Simulation summary

Compound & Symmetry & System & Theory & Calculated VBM–CBM gap [eV] \\
\hline
Cd3SeTe2 & No. 44 & lattice fixed to that of Hg3SeTe2 & HSE03 & 1.0 \\